Relaxed structures from a DFT study of these cases:
- C on O's site with added H near the interface of amorphous SiO2 on amorphous InGaZnO4 (model 2)
- C on O's site near the interface of amorphous SiO2 on amorphous InGaZnO4 (model 2)

They can include metastable forms and reference structures, such as a clean host or a free molecule. Learned potentials proposed many of the starting structures, and made any amorphous part.

A periodic cell (CGa20HIn20O149Si35Zn20, charge +7), relaxed in r2SCAN:
246
Lattice="11 0 0 0 11 0 0 0 26.7144" pbc="T T T"
O 3.808 9.219 0.131
Zn 10.463 3.414 0.244
O 7.388 3.632 0.412
O 6.57 1.248 0.596
O 6.557 6.793 0.576
O 6.946 9.335 0.897
O 9.762 10.547 0.944
Zn 2.847 7.766 1.033
Ga 2.671 10.619 1.079
Zn 10.926 6.109 1.153
Zn 5.641 10.669 1.174
Zn 8.348 0.89 1.264
Zn 2.426 3.054 1.3
Zn 0.014 0.902 1.369
O 10.199 7.859 1.508
O 0.832 4.335 1.622
O 1.563 9.222 1.7
O 1.824 1.189 1.902
O 9.601 2.451 1.852
O 8.908 5.436 1.852
O 3.824 6.489 1.963
In 8.728 9.158 2.223
O 4.107 10.76 2.205
In 7.853 3.587 2.539
In 5.747 6.85 2.489
O 3.258 3.491 2.993
O 8.36 0.073 3.164
In 10.993 3.556 3.343
O 7.497 7.787 3.354
Ga 1.116 8.637 3.39
O 6.565 2.28 3.489
In 2.835 5.532 3.52
O 6.684 5.27 3.575
Ga 8.52 6.142 3.551
O 1.067 6.806 3.671
Zn 2.21 1.605 3.774
Zn 4.799 2.776 3.914
O 10.527 9.504 3.999
Ga 4.157 10.278 4.007
O 6.004 10.202 4.141
Zn 10.039 0.506 4.188
O 9.273 4.305 4.208
O 0.415 1.807 4.331
O 2.738 9.041 4.318
Ga 7.125 0.789 4.481
O 3.823 1.044 4.573
O 4.407 6.668 4.645
O 1.529 4.442 4.95
O 9.377 6.98 5.097
Zn 6.55 8.645 5.126
Ga 5.808 5.415 5.303
O 8.789 1.297 5.494
Ga 9.652 8.821 5.468
O 4.527 4.026 5.614
In 0.376 6.159 5.634
Ga 3.452 7.94 5.808
O 6.358 1.321 6.227
In 9.23 3.236 6.226
Ga 2.757 3.886 6.246
O 7.322 4.501 6.215
O 6.616 6.944 6.17
O 8.085 9.439 6.155
O 4.413 9.594 6.243
O 2.114 6.775 6.524
In 4.417 0.759 6.578
Ga 8.33 6.106 6.666
O 0.058 8.681 6.697
O 0.268 10.89 6.733
O 2.728 2.099 6.842
O 9.975 5.156 6.85
C 0.803 9.72 6.995
Zn 8.068 0.686 7.282
Zn 6.421 3.125 7.313
O 10.939 2.83 7.434
Ga 1.051 1.43 7.459
O 1.935 9.605 7.484
O 4.157 7.442 7.631
O 2.34 4.507 8.001
Ga 7.866 8.912 7.965
O 8.159 2.504 8.097
O 8.569 7.248 8.124
Zn 5.903 6.782 8.187
Ga 2.855 6.293 8.325
Zn 0.199 4.444 8.461
In 4.081 9.38 8.48
O 4.718 0.352 8.574
O 8.444 10.439 8.695
O 5.221 3.119 8.797
Zn 3.175 2.815 8.885
O 6.195 8.659 8.859
O 6.958 5.369 8.965
O 1.707 1.337 9.174
O 10.512 5.981 9.371
O 4.341 5.893 9.728
Ga 8.618 5.893 9.717
H 2.544 10.946 9.663
O 2.193 7.172 9.819
Ga 8.527 2.519 9.908
Ga 5.597 4.529 9.964
O 2.901 10.136 10.112
O 9.915 1.347 10.211
Ga 0.449 7.186 10.327
Zn 9.567 10.45 10.261
In 5.205 1.256 10.38
Ga 0.622 1.85 10.581
O 8.975 4.186 10.557
O 10.886 8.96 10.717
O 3.704 2.675 10.762
O 0.961 3.657 10.863
In 6.697 8.757 10.872
O 7.158 1.861 11.045
O 8.109 7.041 11.127
Ga 3.701 6.87 11.23
O 5.553 10.48 11.553
Ga 2.633 3.772 11.729
O 5.94 4.573 11.743
O 8.356 9.734 11.702
In 1.599 9.887 11.736
Zn 10.405 4.521 11.888
O 5.372 7.638 12.047
O 1.007 0.89 12.086
O 0.004 6.472 12.062
O 2.956 5.537 12.297
O 2.849 8.208 12.278
In 9.603 8.142 12.458
Zn 6.987 3.22 12.649
In 7.246 0.273 12.716
In 6.867 6.131 12.799
Zn 1.488 6.949 13.267
In 4.366 9.325 13.349
O 2.648 3.219 13.448
O 8.172 4.539 13.491
O 0.422 8.797 13.458
O 6.061 1.871 13.611
O 10.493 3.496 13.611
O 8.964 0.685 13.731
O 2.485 10.348 13.78
In 0.968 1.973 13.912
O 8.312 7.292 13.863
In 3.494 4.879 14.345
O 5.771 10.481 14.322
O 5.347 5.986 14.36
Si 9.277 4.015 14.61
Si 1.184 9.759 14.565
Si 5.594 1.016 14.933
O 0.155 10.978 14.888
O 2.179 6.425 15.045
O 8.954 9.394 15.014
Si 9.49 10.918 15.029
Si 8.223 7.996 15.347
O 4.081 1.345 15.352
O 8.511 2.885 15.441
O 4.096 8.084 15.384
Si 5.366 7.03 15.635
O 9.872 5.087 15.674
O 6.631 7.998 15.651
O 1.611 2.375 15.757
O 1.577 8.895 15.846
Si 2.6 7.668 16.054
O 6.606 1.24 16.158
Si 3.114 2.293 16.242
O 3.878 3.846 16.192
O 9.141 0.568 16.444
Si 8.084 1.783 16.549
O 8.948 7.286 16.558
O 5.081 6.098 16.901
Si 9.46 5.837 17.082
Si 4.708 4.609 17.453
O 2.773 7.409 17.597
O 3.134 1.873 17.766
O 6.029 3.786 17.755
O 8.277 5.045 17.825
O 8.167 2.392 18.02
O 10.638 6.14 18.123
O 0.701 0.755 18.43
Si 7.495 3.787 18.469
O 3.739 4.693 18.7
Si 1.967 1.713 18.876
Si 2.724 7.821 19.19
O 1.378 3.151 19.3
O 9.762 9.791 19.269
O 3.086 9.373 19.412
Si 10.833 10.989 19.583
Si 10.92 6.532 19.69
O 1.263 7.416 19.708
O 3.804 6.94 19.992
O 2.808 0.998 20.059
O 7.413 3.821 20.058
Si 3.836 5.345 20.198
O 9.779 7.428 20.412
O 10.005 1.095 20.459
O 0.077 5.134 20.498
O 0.951 10.285 20.538
Si 2.542 10.464 20.495
Si 9.299 8.956 20.622
Si 1.22 4.003 20.662
O 5.205 4.968 20.896
O 2.602 4.758 21.037
O 7.721 8.954 21.037
Si 6.625 4.402 21.335
O 0.919 2.95 21.85
Si 9.425 0.528 21.867
O 7.496 5.604 21.949
O 9.843 9.914 21.89
O 7.803 0.466 21.985
O 3.17 10.283 21.954
Si 7.271 9.936 22.266
O 6.386 3.239 22.433
O 5.68 9.818 22.363
Si 4.407 10.624 22.894
O 4.798 1.179 23.041
O 10.051 1.455 23.045
Si 0.43 2.276 23.195
O 9.638 4.923 23.337
Si 8.295 5.859 23.302
O 8.967 7.332 23.361
Si 5.5 2.524 23.538
O 7.848 9.61 23.781
O 1.478 1.258 23.951
O 4.243 3.461 24.075
O 0.415 3.451 24.348
O 0.983 6.024 24.278
Si 10.794 4.928 24.417
Si 8.947 8.588 24.354
O 3.971 10.1 24.378
O 7.382 5.52 24.588
O 10.387 9.12 24.808
O 6.428 2.291 24.881
O 3.209 7.525 24.868
Si 2.147 6.396 25.325
O 5.697 8.383 25.337
Si 4.135 8.805 25.279
Si 1.437 1.296 25.549
Si 3.666 3.616 25.542
O 2.928 5.03 25.806
O 8.294 7.975 25.812
O 10.174 5.07 25.999
O 2.591 2.436 26.079
O 1.712 10.825 26.218
O 0.081 1.763 26.311
Si 6.294 2.618 26.444
Si 6.819 8.184 26.449
In 8.076 5.537 26.46
O 4.824 3.328 26.683
O 1.391 7.032 26.661
In 0.057 9.067 26.678

A periodic cell (CGa20HIn20O149Si35Zn20, charge +7), relaxed in r2SCAN:
246
Lattice="11 0 0 0 11 0 0 0 26.7144" pbc="T T T"
O 3.928 9.227 0.137
Zn 10.508 3.355 0.259
O 6.586 1.16 0.521
O 7.417 3.562 0.462
O 6.621 6.682 0.556
Zn 5.587 10.525 0.745
O 7.002 9.254 0.878
Zn 10.938 6.027 1.037
O 9.794 10.463 0.976
Zn 2.908 7.793 1.079
Ga 2.676 10.678 1.135
Zn 8.322 0.827 1.288
Zn 0.001 0.883 1.389
Zn 2.475 3.021 1.361
O 0.868 4.287 1.612
O 10.41 7.846 1.734
O 1.651 9.218 1.737
O 9.643 2.378 1.839
O 9.063 5.408 1.759
O 3.8 6.357 1.8
O 1.801 1.171 1.985
O 4.252 10.96 2.02
In 8.721 9.167 2.309
In 5.751 6.632 2.446
In 7.94 3.486 2.585
O 3.223 3.497 3.066
Ga 0.636 8.423 3.107
O 8.294 0.09 3.167
O 7.519 7.714 3.288
In 0.102 3.534 3.366
O 6.586 2.231 3.536
O 6.908 5.154 3.503
In 2.927 5.596 3.546
Ga 8.651 6.082 3.484
Ga 4.33 10.426 3.749
Zn 2.198 1.544 3.918
Zn 4.824 2.79 3.881
O 1.367 7.006 4.003
O 10.362 9.506 3.971
O 9.367 4.24 4.18
Zn 10.03 0.456 4.263
O 4.718 6.438 4.326
O 3.116 9.175 4.285
O 0.407 1.803 4.408
O 3.909 1.067 4.527
O 5.956 10.197 4.51
Ga 7.154 0.767 4.574
O 9.678 6.964 4.754
Zn 6.752 8.508 4.97
O 1.635 4.6 5.083
Ga 5.929 5.327 5.235
O 8.812 1.377 5.507
O 4.657 3.913 5.639
Ga 9.641 8.63 5.57
In 0.385 6.197 5.794
Ga 3.239 8.582 5.948
O 8.133 9.645 5.941
In 9.249 3.323 6.225
O 7.301 4.487 6.249
O 6.629 6.95 6.205
O 6.365 1.306 6.335
Ga 2.894 3.877 6.256
O 0.438 8.8 6.321
In 4.393 0.798 6.574
O 2.623 2.074 6.656
O 0.394 10.942 6.805
O 9.821 5.214 6.901
O 3.679 7.135 6.904
Ga 8.165 6.072 7.101
O 3.468 9.988 7.106
C 0.62 9.738 7.196
Zn 8.137 0.792 7.288
Zn 6.39 3.106 7.299
O 9.124 7.731 7.382
Ga 1.024 1.59 7.491
O 10.968 3.019 7.539
O 1.104 6.529 7.739
Zn 5.431 7.298 7.776
Ga 7.944 9.066 7.766
O 2.75 4.436 8.025
O 8.209 2.593 8.105
Zn 0.156 4.764 8.444
Ga 2.887 6.27 8.401
O 1.006 9.441 8.374
O 6.389 8.678 8.643
O 4.485 1.05 8.675
O 8.441 10.543 8.68
O 7.428 5.723 8.831
Zn 3.363 2.8 8.886
O 5.476 3.465 8.956
In 3.13 10.513 9.132
O 1.751 1.212 9.157
O 4.63 6.369 9.399
Ga 0.52 7.635 9.375
O 10.445 6.161 9.654
Ga 8.76 2.523 9.846
Ga 5.873 5.052 9.764
O 2.292 7.259 9.893
H 6.702 10.868 9.999
O 10.085 1.296 10.089
Ga 8.746 5.772 10.139
Zn 9.624 10.417 10.217
In 5.44 1.859 10.455
Ga 0.75 1.836 10.62
In 6.643 8.614 10.695
O 10.87 8.915 10.683
O 6.033 10.749 10.707
O 3.587 2.591 10.823
O 0.988 3.669 10.816
O 9.083 4.083 10.776
O 3.266 9.891 11.005
O 7.447 1.934 11.055
O 7.98 7.01 11.257
Ga 3.548 7.139 11.299
O 6.23 4.755 11.522
O 8.321 9.655 11.575
Ga 2.652 3.874 11.68
In 1.428 9.823 11.924
O 5.228 7.87 12.024
Zn 10.593 4.496 12.054
O 3.425 5.477 12.105
O 0.939 0.897 12.167
In 9.547 8.051 12.409
Zn 7.294 3.362 12.475
In 7.313 0.253 12.557
O 10.717 6.325 12.558
O 2.584 7.999 12.675
In 6.747 6.22 12.944
O 6.101 1.983 13.293
O 2.33 3.509 13.426
O 0.197 8.941 13.545
In 4.078 9.277 13.455
Zn 1.129 6.963 13.562
O 10.299 3.337 13.657
O 8.075 4.648 13.676
O 8.813 0.383 13.874
O 8.107 7.519 13.907
O 5.544 10.647 13.862
In 0.898 1.982 13.977
O 2.315 10.389 13.979
In 3.413 5.029 14.294
O 5.229 6.197 14.433
Si 5.501 1.163 14.591
Si 9.202 4 14.698
Si 0.998 9.801 14.718
O 4.03 1.631 15.047
O 0.031 0.04 15.109
O 2.087 6.419 15.176
Si 9.381 10.795 15.24
O 8.424 2.888 15.548
Si 8.084 7.977 15.481
O 3.926 8.222 15.502
O 9.081 9.231 15.497
O 9.935 5.014 15.736
Si 5.244 7.224 15.733
O 6.483 8.229 15.739
O 1.591 2.475 15.776
O 6.465 1.204 15.871
O 1.347 8.837 15.942
Si 3.123 2.415 16.159
O 3.827 3.991 16.199
Si 2.451 7.687 16.154
Si 7.859 1.732 16.528
O 8.928 0.538 16.569
O 8.493 6.918 16.592
O 4.939 6.284 16.979
Si 9.451 5.726 17.137
O 6.172 4.063 17.429
Si 4.735 4.731 17.423
O 3.22 1.818 17.629
O 2.64 7.398 17.681
O 7.752 2.205 18.049
O 8.61 4.725 18.063
O 10.619 6.338 18.063
O 0.782 0.725 18.419
Si 7.412 3.725 18.439
Si 2.082 1.68 18.787
O 4.002 4.617 18.822
O 1.501 3.124 19.214
Si 2.685 7.816 19.261
O 9.894 9.739 19.284
O 3.067 9.365 19.437
Si 10.899 -0.001 19.589
Si 10.909 6.527 19.671
O 1.249 7.406 19.838
O 2.953 0.991 19.968
O 7.034 3.813 19.975
O 3.813 6.944 19.99
O 0.064 5.053 20.344
Si 3.877 5.365 20.276
O 9.993 1.075 20.427
O 9.771 7.383 20.447
Si 2.612 10.506 20.502
Si 1.242 3.963 20.57
Si 9.361 8.935 20.629
O 1.018 10.418 20.623
O 2.571 4.779 20.994
O 7.779 8.964 21.034
O 5.133 5.121 21.219
Si 6.556 4.419 21.377
O 0.971 2.897 21.767
Si 9.482 0.51 21.866
O 7.623 5.506 21.891
O 9.902 9.895 21.895
O 3.253 10.312 21.951
O 7.868 0.447 22.053
Si 7.346 9.91 22.296
O 6.393 3.221 22.446
O 5.755 9.795 22.393
Si 4.482 10.603 22.912
O 10.149 1.431 23.024
O 4.852 1.153 23.098
Si 0.536 2.241 23.146
O 9.751 4.865 23.291
Si 8.393 5.778 23.259
O 9.038 7.263 23.354
Si 5.525 2.52 23.566
O 7.922 9.534 23.804
O 1.562 1.22 23.944
O 4.253 3.434 24.108
O 0.557 3.421 24.297
O 1.049 6.012 24.282
Si 10.894 4.878 24.385
Si 9.018 8.503 24.366
O 4.043 10.04 24.384
O 7.475 5.422 24.539
O 10.455 9.037 24.829
O 6.476 2.316 24.889
O 3.271 7.486 24.919
O 5.782 8.316 25.344
Si 4.221 8.75 25.287
Si 2.188 6.372 25.36
Si 1.478 1.269 25.544
Si 3.684 3.586 25.58
O 2.935 4.994 25.844
O 8.386 7.867 25.829
O 10.249 4.993 25.958
O 2.618 2.396 26.121
O 1.768 10.799 26.234
O 0.104 1.703 26.289
In 8.123 5.415 26.427
Si 6.32 2.576 26.459
Si 6.903 8.078 26.459
O 4.853 3.294 26.709
O 1.405 7.045 26.668
In 0.155 9.083 26.683

A periodic cell (CGa20HIn20O149Si35Zn20, charge +7), relaxed in r2SCAN:
246
Lattice="11 0 0 0 11 0 0 0 26.7144" pbc="T T T"
O 4.028 9.227 0.106
Zn 10.668 3.39 0.214
O 7.481 3.61 0.459
O 6.857 6.679 0.504
O 6.66 1.189 0.554
Zn 5.679 10.523 0.761
O 7.068 9.231 0.853
O 9.839 10.5 0.925
Zn 2.996 7.714 1.031
Ga 2.798 10.635 1.044
Zn 0.125 0.831 1.299
Zn 8.402 0.779 1.282
Zn 2.566 2.987 1.323
O 10.213 7.786 1.339
Zn 0.282 6.173 1.411
O 0.961 4.215 1.579
O 1.772 9.212 1.649
O 4.01 6.321 1.758
O 1.916 1.141 1.936
O 9.697 2.328 1.862
O 9.205 5.264 1.913
O 4.338 10.865 2.074
In 8.852 9.08 2.201
In 5.941 6.569 2.336
In 7.972 3.446 2.555
O 3.296 3.456 3.069
O 1.409 6.791 3.053
O 8.371 10.942 3.247
In 0.031 3.505 3.26
O 7.641 7.658 3.314
Ga 1.422 8.609 3.364
O 6.624 2.163 3.534
O 6.952 5.088 3.526
In 3.062 5.571 3.483
Ga 8.724 6.011 3.562
Zn 2.256 1.588 3.837
O 10.775 9.579 3.752
Ga 4.36 10.38 3.812
Zn 4.868 2.729 3.939
Zn 10.086 0.494 4.235
O 9.415 4.169 4.328
O 4.94 6.627 4.319
O 3.024 9.175 4.325
O 0.468 1.843 4.397
Ga 7.177 0.721 4.569
O 3.907 1.001 4.605
O 5.982 10.066 4.649
Zn 6.397 8.188 4.807
O 9.677 6.868 4.93
O 1.759 4.785 5.124
Ga 5.978 5.315 5.229
Ga 10.32 8.54 5.162
O 8.781 1.242 5.568
O 4.636 4.002 5.555
O 1.06 8.014 5.607
In 0.326 5.993 6.045
Ga 2.752 8.609 6.122
In 9.271 3.24 6.296
Ga 2.933 3.971 6.306
O 7.257 4.438 6.286
O 6.716 6.987 6.334
O 6.312 1.281 6.354
O 0.208 0.079 6.715
In 4.359 0.719 6.68
O 9.723 9.452 6.659
O 2.715 2.159 6.798
O 3.619 7.224 6.958
O 9.729 5.133 7.122
O 3.181 10.043 7.198
Ga 8.068 5.961 7.25
C 10.811 9.991 7.267
Zn 7.996 0.754 7.352
Zn 6.373 3.105 7.413
Ga 1.074 1.571 7.495
O 0.051 3.036 7.541
Zn 5.36 7.366 7.795
O 0.989 6.472 7.973
O 8.19 2.557 8.11
O 2.791 4.531 8.065
Ga 8.088 8.864 8.192
O 0.362 9.423 8.223
O 8.981 7.357 8.316
Ga 2.834 6.385 8.46
O 6.324 8.717 8.711
O 8.366 10.537 8.727
O 4.475 0.967 8.782
Zn 3.418 2.815 8.834
Zn 0.202 4.628 8.76
O 7.235 5.523 8.899
O 5.39 3.401 9.045
O 1.614 1.025 9.174
In 3.103 10.465 9.27
Ga 0.334 7.61 9.445
O 4.532 6.418 9.484
O 2.258 7.621 9.836
Ga 8.66 2.555 9.88
Ga 5.703 5.025 9.857
Ga 8.67 5.886 10.037
O 10.507 6.036 10.022
H 6.468 10.873 10.042
O 9.991 1.328 10.094
Zn 9.531 10.481 10.335
Ga 0.688 1.811 10.598
In 5.267 1.861 10.704
O 0.85 3.679 10.683
O 10.749 8.932 10.739
O 3.377 2.603 10.778
O 8.881 4.139 10.793
In 6.497 8.598 10.784
O 5.885 10.729 10.814
O 7.362 1.893 11.045
O 3.183 10.146 11.234
O 7.836 6.986 11.276
Ga 3.404 7.217 11.313
Ga 2.489 3.926 11.628
O 5.994 4.699 11.622
O 8.214 9.641 11.606
Zn 10.458 4.605 11.974
In 1.274 9.865 11.98
O 3.197 5.548 12.054
O 5.057 7.912 12.075
O 0.789 0.944 12.189
Zn 7.289 3.383 12.397
In 9.417 8.042 12.469
In 7.217 0.244 12.577
O 2.419 8.061 12.688
O 10.553 6.34 12.753
In 6.631 6.171 12.98
O 5.87 2.005 13.105
O 2.206 3.549 13.375
In 3.92 9.389 13.425
O 10.226 3.406 13.587
Zn 1.009 7.025 13.639
O 0.05 9.012 13.589
O 7.939 4.607 13.722
O 8.714 0.437 13.875
O 7.957 7.491 13.931
O 5.447 10.691 13.894
In 0.782 2.033 13.991
O 2.158 10.463 14.044
In 3.274 5.06 14.281
O 5.084 6.228 14.424
Si 5.348 1.252 14.492
Si 9.164 4.039 14.678
Si 0.849 9.855 14.777
O 3.873 1.691 14.942
O 10.874 0.087 15.192
O 1.997 6.452 15.218
Si 9.226 10.81 15.253
O 8.957 9.232 15.439
Si 7.967 7.974 15.5
O 3.808 8.287 15.48
O 8.54 2.874 15.583
O 6.342 1.476 15.724
O 9.885 5.099 15.676
Si 5.106 7.27 15.715
O 1.503 2.59 15.767
O 6.374 8.236 15.768
O 1.214 8.855 15.968
Si 3.041 2.466 16.121
O 3.79 4.012 16.179
Si 2.356 7.74 16.175
Si 7.746 1.803 16.491
O 8.639 0.473 16.57
O 8.428 6.95 16.624
O 4.781 6.337 16.96
Si 9.437 5.768 17.111
O 6.193 4.24 17.367
Si 4.699 4.774 17.396
O 3.193 1.793 17.549
O 2.576 7.485 17.7
O 7.605 2.266 18.01
O 8.655 4.718 18.033
O 10.627 6.377 18.015
O 0.797 0.707 18.369
Si 7.386 3.809 18.405
Si 2.087 1.67 18.74
O 4.026 4.582 18.818
O 1.51 3.121 19.147
O 9.94 9.722 19.224
Si 2.676 7.825 19.292
O 3.091 9.357 19.513
Si 10.916 10.996 19.549
Si 10.906 6.527 19.636
O 2.977 1 19.913
O 7.026 3.919 19.942
O 1.243 7.4 19.869
O 3.815 6.915 19.958
O 0.057 5.037 20.272
Si 3.88 5.341 20.269
O 9.989 1.075 20.353
O 9.749 7.374 20.389
Si 1.235 3.948 20.51
Si 2.624 10.543 20.517
Si 9.361 8.933 20.561
O 1.028 10.463 20.614
O 7.773 8.992 20.925
O 2.556 4.763 20.958
O 5.113 5.105 21.247
Si 6.574 4.466 21.38
O 0.967 2.859 21.683
Si 9.484 0.519 21.798
O 9.893 9.898 21.826
O 7.62 5.565 21.906
O 7.867 0.475 21.953
O 3.239 10.422 21.984
Si 7.339 9.938 22.187
O 5.746 9.822 22.266
O 6.482 3.238 22.427
Si 4.525 10.638 22.889
O 10.166 1.417 22.964
O 4.95 1.169 23.111
Si 0.557 2.224 23.083
O 9.828 4.934 23.215
Si 8.464 5.84 23.236
O 9.101 7.334 23.259
Si 5.629 2.538 23.561
O 7.916 9.574 23.692
O 1.596 1.218 23.882
O 4.364 3.462 24.091
O 0.598 3.419 24.208
O 1.138 6.003 24.226
Si 9.074 8.598 24.245
Si 10.961 4.885 24.322
O 4.148 10.041 24.361
O 7.618 5.486 24.563
O 10.501 9.178 24.706
O 6.575 2.334 24.892
O 3.349 7.49 24.864
Si 2.264 6.373 25.311
O 5.849 8.267 25.319
Si 4.304 8.741 25.253
Si 1.552 1.272 25.484
Si 3.767 3.597 25.552
O 8.475 7.98 25.708
O 3.023 5.004 25.814
O 10.354 4.969 25.893
O 2.692 2.407 26.058
O 0.187 1.72 26.248
O 1.862 10.817 26.174
In 8.362 5.437 26.433
Si 7.022 8.088 26.385
Si 6.404 2.601 26.46
O 1.511 7.047 26.621
In 0.129 8.99 26.593
O 4.917 3.286 26.703

A periodic cell (CGa20HIn20O149Si35Zn20, charge +7), relaxed in HSE06:
246
Lattice="11 0 0 0 11 0 0 0 26.7144" pbc="T T T"
O 3.857 9.224 0.098
Zn 10.45 3.329 0.152
O 6.497 1.169 0.537
O 7.297 3.578 0.472
O 6.589 6.71 0.597
O 6.909 9.265 0.871
Zn 5.5 10.544 0.853
Zn 10.887 6.022 1.001
Zn 2.857 7.757 0.996
O 9.729 10.477 0.998
Ga 2.622 10.625 1.125
Zn 8.248 0.818 1.307
Zn 2.437 2.988 1.314
Zn 10.939 0.904 1.412
O 0.81 4.235 1.507
O 10.278 7.869 1.636
O 1.568 9.172 1.677
O 9.519 2.397 1.774
O 9.013 5.401 1.787
O 3.752 6.359 1.792
O 1.775 1.138 1.918
O 4.138 10.775 2.136
In 8.609 9.146 2.247
In 5.672 6.621 2.466
In 7.828 3.469 2.579
O 3.215 3.439 3.012
Ga 0.562 8.345 2.982
O 8.255 0.021 3.207
In 10.933 3.562 3.212
O 7.478 7.685 3.303
O 6.519 2.183 3.521
O 6.819 5.129 3.489
In 2.861 5.518 3.473
Ga 8.551 6.051 3.5
O 1.036 6.721 3.66
Zn 2.125 1.57 3.84
Zn 4.74 2.679 3.938
Ga 4.152 10.288 3.904
O 10.367 9.41 3.97
O 0.301 1.841 4.186
O 9.294 4.257 4.181
Zn 10.007 0.44 4.346
O 4.61 6.346 4.331
O 3.034 8.924 4.356
O 5.872 10.136 4.508
Ga 7.056 0.72 4.574
O 3.753 0.992 4.593
O 1.641 4.512 5.006
Zn 6.564 8.418 5.016
O 9.373 6.9 5.082
Ga 5.862 5.263 5.227
Ga 9.553 8.723 5.463
O 8.703 1.228 5.581
In 0.368 6.08 5.626
O 4.602 3.901 5.688
Ga 2.965 8.433 6.1
O 7.97 9.321 6.116
O 7.372 4.407 6.174
O 6.568 6.806 6.166
O 0.422 0.055 6.256
O 6.241 1.315 6.272
In 9.243 3.149 6.286
Ga 2.826 3.891 6.282
In 4.285 0.816 6.676
Ga 8.291 6.02 6.697
O 1.773 7.13 6.701
O 9.963 5.101 6.845
O 2.677 2.154 6.892
O 10.647 9.047 6.93
O 3.19 10.057 6.975
C 0.114 10.212 7.183
Zn 6.362 3.141 7.31
Zn 7.821 0.709 7.408
O 10.923 2.809 7.535
O 4.075 7.637 7.53
Ga 1.052 1.403 7.613
Ga 7.845 8.88 7.935
O 2.372 4.674 7.958
O 8.108 2.516 8.145
Zn 5.807 6.801 8.139
O 8.568 7.231 8.084
Ga 2.807 6.466 8.3
O 0.3 10.606 8.366
Zn 0.164 4.488 8.466
O 4.975 0.411 8.643
In 4.159 9.505 8.742
O 8.328 10.41 8.716
O 5.181 3.25 8.793
O 6.973 5.418 8.935
O 6.173 8.632 8.881
Zn 3.184 3.027 8.977
O 1.841 1.585 9.294
O 10.536 6.055 9.375
Ga 8.624 5.953 9.717
O 4.394 6.054 9.68
H 2.542 0.149 9.751
O 2.219 7.282 9.846
Ga 8.555 2.572 9.939
Ga 5.608 4.632 9.965
Zn 9.69 10.472 10.098
O 2.88 10.323 10.186
O 9.945 1.409 10.257
In 5.233 1.369 10.435
Ga 0.47 7.24 10.355
O 9.02 4.25 10.542
Ga 0.637 1.943 10.654
O 10.92 8.996 10.796
O 3.84 2.88 10.851
In 6.765 8.835 10.869
O 0.993 3.74 10.957
O 7.181 1.949 11.084
O 8.142 7.107 11.13
Ga 3.752 6.953 11.242
O 5.587 10.544 11.556
O 6 4.698 11.732
O 8.407 9.813 11.672
Ga 2.66 3.862 11.803
In 1.592 9.967 11.798
Zn 10.414 4.6 11.921
O 5.418 7.73 12.044
O 0.028 6.54 12.088
O 1.038 0.978 12.151
O 3.017 5.632 12.319
O 2.895 8.305 12.271
In 9.632 8.232 12.466
In 7.305 0.335 12.701
Zn 6.964 3.309 12.672
In 6.9 6.227 12.816
Zn 1.525 7.036 13.276
In 4.403 9.41 13.326
O 2.635 3.345 13.526
O 8.168 4.612 13.533
O 0.456 8.857 13.508
O 6.114 1.907 13.626
O 10.473 3.532 13.633
O 8.979 0.689 13.783
O 2.515 10.395 13.812
O 8.335 7.392 13.871
In 0.973 2.061 13.961
O 5.799 10.526 14.318
In 3.524 4.978 14.393
O 5.376 6.067 14.382
Si 9.265 4.053 14.632
Si 1.221 9.82 14.61
O 0.187 0.033 14.929
Si 5.634 1.051 14.938
O 2.212 6.51 15.061
O 9.019 9.426 15.114
Si 9.527 10.952 15.082
O 4.126 1.408 15.351
Si 8.258 8.041 15.383
O 4.133 8.148 15.429
O 8.497 2.924 15.458
O 9.886 5.095 15.706
Si 5.396 7.095 15.668
O 6.67 8.047 15.696
O 1.648 2.393 15.796
O 1.623 8.967 15.894
Si 2.64 7.736 16.082
O 6.631 1.251 16.176
O 3.901 3.895 16.213
Si 3.156 2.334 16.254
O 9.18 0.628 16.483
Si 8.097 1.816 16.568
O 8.962 7.286 16.577
O 5.104 6.141 16.915
Si 9.483 5.849 17.105
Si 4.731 4.656 17.468
O 2.794 7.434 17.618
O 3.181 1.894 17.774
O 6.052 3.837 17.765
O 8.314 5.069 17.879
O 8.17 2.422 18.039
O 10.676 6.149 18.127
O 0.747 0.754 18.434
Si 7.508 3.815 18.49
O 3.762 4.729 18.713
Si 2.011 1.714 18.873
Si 2.742 7.83 19.209
O 9.816 9.777 19.247
O 1.41 3.141 19.312
O 3.101 9.38 19.427
Si 10.865 10.99 19.572
Si 10.95 6.526 19.692
O 1.286 7.416 19.727
O 3.814 6.956 20.025
O 2.85 0.998 20.056
O 7.405 3.829 20.076
Si 3.842 5.361 20.215
O 10.003 1.079 20.432
O 9.805 7.418 20.406
O 0.1 5.125 20.494
Si 2.563 10.475 20.5
Si 9.33 8.946 20.589
O 0.972 10.314 20.555
Si 1.239 3.995 20.664
O 5.198 4.977 20.925
O 2.611 4.76 21.047
O 7.749 8.939 20.985
Si 6.613 4.4 21.348
Si 9.43 0.508 21.837
O 0.937 2.946 21.858
O 9.85 9.899 21.865
O 7.814 0.434 21.972
O 7.473 5.603 21.97
O 3.181 10.286 21.962
Si 7.292 9.9 22.222
O 5.7 9.788 22.293
O 6.369 3.23 22.434
Si 4.447 10.588 22.868
O 10.055 1.432 23.013
O 4.843 1.133 23.058
Si 0.431 2.244 23.179
O 9.62 4.869 23.305
Si 8.293 5.824 23.309
O 8.993 7.279 23.388
Si 5.494 2.506 23.536
O 7.835 9.545 23.745
O 1.463 1.216 23.942
O 4.208 3.404 24.061
O 0.959 5.988 24.248
O 0.393 3.406 24.347
O 4.043 10.03 24.348
Si 10.778 4.887 24.378
Si 8.931 8.547 24.356
O 7.392 5.487 24.599
O 10.357 9.111 24.81
O 6.422 2.312 24.882
O 3.183 7.495 24.877
Si 2.113 6.361 25.305
O 5.697 8.257 25.342
Si 4.156 8.741 25.255
Si 1.416 1.237 25.538
Si 3.616 3.57 25.518
O 2.885 4.988 25.759
O 8.306 7.94 25.823
O 10.144 5.019 25.952
O 2.546 2.391 26.066
O 1.722 10.771 26.211
O 0.043 1.65 26.288
Si 6.236 2.571 26.449
In 8.041 5.413 26.47
Si 6.825 8.086 26.453
O 1.342 7.016 26.623
In 0.062 9.126 26.647
O 4.761 3.275 26.667
